Simulation summary

| Crystal | Case | Theory | Remark | Effective coordination number of Sm | Mean bond length around Sm [Å] | Effective coordination number of Zr | Mean bond length around Zr [Å] | Effective coordination number of O | Mean bond length around O [Å] |
|---|---|---|---|---|---|---|---|---|---|
| ZrO2 (polar orthorhombic Pca2₁) doped with Sm on 12.5% of the cation sublattice and charge-balanced by vacancies on 3.12% of O sites | σ = 0, single SQS configuration, Zr28Sm4O62 | r2SCAN+rVV10 | a more distorted form of the stress-free polar phase is lower | 7.0 | 2.355 | 6.5 | 2.138 | 3.3 | 2.151 |